Computed values

With PBE, we obtain for Hg<sub>3</sub>Ca<sub>2</sub>Sr (P-3m1) (remark: doubtful: it includes the strain energy of another functional's geometry) an energy of mixing from SrHg and CaHg in the Pm-3m structure of 10.73 meV/atom.